First-principles data

According to RPBE on rescaled r2SCAN geometries, an unsupported (112) film with a thickness of 1.13 nm, made of NbAs in I4₁md, tetragonal (10-atomic-layer slab, asymmetric termination, ordered Cl adsorption on the Nb-terminated top side at a coverage of 3.2 × 10¹⁴ atoms/cm²) (remark: not checked against measurements) has a surface binding energy per adsorbed Cl atom with respect to ½ Cl₂ (negative if favourable, not ZPE-corrected) of -2.83 eV.